First-principles data

O segregated at the Σ7 (321)[$\bar{1}$11] symmetric tilt grain boundary in fcc Rh, one solute atom per 0.81 nm² by r2SCAN meta-GGA (remark: only its sign was checked against measurements; the host has moments that may be an artifact) -> ΔW$_{sep}$ per solute atom (Rice-Wang), as-cleaved solute site, negative for embrittlement -2.20 eV, change in work of separation per unit area (solute left in its as-cleaved position) -0.43 J/m²
dissociation of adsorbed AlF$_{2}$ into AlF* and F* on Al-terminated Al$_{3}$Ti(110) by optB88-vdW//rev-vdW-DF2 (remark: this method puts whole depositions too far uphill) -> energy change of the surface reaction, each species adsorbed on its own 0.55 eV
Cl on O's site in a stack of monoclinic HfO2(001) between TaC(001) electrodes, 2.3 Å from the electrode's outer plane at interface 1, at a site bonded to 2 Hf + 1 Ta, 7.5×10¹³ per cm² by DFT (PBEsol) (remark: one site in one model) -> change in the electrode's Bader electron count caused by the defect 0.46, q$_{B}$(Cl), the net Bader charge -0.66 e
the reaction Al(CH3)* → Al* + CH3* on Al-terminated γ-TiAl(110) by r2SCAN+rVV10//rev-vdW-DF2 (remark: this method puts whole depositions too far uphill; the slab's lower magnetic state isn't used) -> energy change of the surface reaction, each species adsorbed on its own 1.29 eV
transition state of the gas-phase silylation Ru(CH3)Cp(CO)2 + Si2H6 → Ru(SiH3)Cp(CO)2 + SiH3CH3, singlet path by ωB97X-D3(BJ) -> breaking ruthenium–carbon bond distance 2.27 angstrom, Mayer bond order of the breaking Ru–C bond 0.56, Si···Si distance (breaking bond) 2.88 angstrom, Si-Si Mayer bond order (breaking bond) 0.18, distance between the Ru and Si atoms of the bond being made 2.42 angstrom, Mayer bond order of the forming Ru-Si bond 0.82
4H-carborundum, diffusion of the Se$_{Si}$-V$_{Si}$ complex, path: the lowest for long-range travel within one plane, charge -2 by DFT (PBEsol) (remark: a rival form or path lies close; not checked against measurements) -> volume of migration, defined as +∂E$_{m}$/∂p 3.5 Å3, biaxial strain sensitivity of the activation energy for migration, (001) plane, tension positive -108 meV/%, min. dE_m/dε over orientations (uniaxial stress ∥ [100], tensile ε > 0) -90 meV/%, highest change in migration barrier per unit tensile strain over all orientations, uniaxial stress along [100] 53 meV/%
P21/c HfO$_{2}$ doped with 75% Zr on cation sites, the dopants filling adjacent cation planes in turn perpendicular to the b axis of the polar phase, stress-free, Zr24Hf8O64 cell by r2SCAN+rVV10 -> average AIM (Bader) charge of Zr 2.68 e, average AIM (Bader) charge of Hf 2.72 e, average AIM (Bader) charge of O -1.35 e
dissociation of C$_{6}$H$_{6}$O$_{2}$ into H⁺ and C$_{6}$H$_{5}$O$_{2}$⁻ in aqueous solution, ligand, in any protonation state: catecholate by LC-ωPBE-D3(BJ)/SMD//B3LYP-D4 with no outer waters and a literature proton hydration energy (remark: the same calculation in ωB97M-V/SMD missed its lab check; the method's mean absolute error on like measurements is 3.8 log units) -> ionisation constant pKa at 25 °C 14.3
zinc-blende InP (space group F-43m), interstitial Li, in the growth that favours it most, with chemical potentials relative to the elements of -0.93 eV for Li by r2SCAN+rVV10 with HSE06 band edges + a hydrogenic model with r2SCAN's band mass (remark: a lower state may be missing; not checked against measurements) -> formation energy (charge 0, Fermi level at VBM) 0.70 eV
dissociation of adsorbed MoF$_{4}$ into MoF$_{3}$* and F* on Si-terminated Mo$_{3}$Si(110) by harmonic transition-state theory on rev-vdW-DF2 (remark: this method missed its lab check on barriers) -> log10(k$_{rev}$/s⁻¹) at 300 °C, per site at unit coverages 7.3
gas-phase reaction Nb((CH3)3CN)(N(CH3)2)3 → Nb((CH3)3CN)(N(CH3)2)2 + N(CH3)2 by ωB97M(2)//PBE0-D3(BJ) (remark: not checked against measurements) -> enthalpy of reaction at 298 K 353.1 kJ mol⁻¹
dissociation of an adsorbed C6 chain into CCCCC* and C* on the Al-terminated RuAl(100) surface, chain-C6: a chain of bare carbon atoms by r2SCAN+rVV10//rev-vdW-DF2 (remark: the same calculation in rev-vdW-DF2 missed its lab check) -> intrinsic activation energy of the surface step, from the adsorbed reactant 1.80 eV
amorphous In-Zn oxide (In:Zn = 1:3), O atom (bonded to 1 In and 3 Zn; 3.80 Å from the defect) at an O vacancy (charge +2; the missing O was bonded to 3 In and 1 Zn; nearest metals In at 2.0 Å, In at 2.2 Å, In at 2.6 Å, Zn at 2.8 Å and Zn at 2.9 Å) by HSE06 on r2SCAN geometries (remark: such values missed their lab check; a learned potential made the glass; includes a lasting rearrangement of the glass) -> NQCC C_Q for ¹⁷O 2.32 MHz
elementary step Al(N(CH$_{3}$)$_{2}$)F* → N(CH$_{3}$)$_{2}$* + AlF* over RhAl(110) (Al/Rh-terminated) by rev-vdW-DF2 (remark: this method puts whole depositions too far uphill) -> energy change of the surface reaction, each species adsorbed on its own 0.43 eV
polar Pca2₁ phase of HfO$_{2}$ with 12.5 cat.% Al and compensating vacancies on 3.12% of O sites, (111) film at -2% biaxial strain, one quasi-random Hf28Al4O62 cell by r2SCAN+rVV10 (remark: not checked against measurements; a more distorted form of the stress-free polar phase is lower) -> lattice parameter a 5.194 angstrom, unit-cell dimension along the b axis 4.936 angstrom, unit-cell edge c 4.985 angstrom
amorphous SiCN:H dielectric whose H atomic fraction is 39% (represented by Si$_{36}$N$_{22}$C$_{28}$H$_{54}$), reaction Si-CH3 + HBr → Si-Br + CH4 of one molecule with one Si-CH3 bond, at one 1.86 Å bond picked as typical, with the attacked Si bonded to 2 N and 2 C, and the leaving C to 3 H and 1 Si at angles of 110°, 111° and 112° to the bond by PBE0-D3(BJ) on r2SCAN+rVV10 geometries (remark: barely checked against measurements; the glass is a bond-switching model; probably about 0.2 eV too low, to judge by coupled cluster on molecules) -> E(TS) − E(free molecule) − E(empty glass) 1.06 eV, activation energy relative to the molecule's lowest-energy state next to the bond 1.40 eV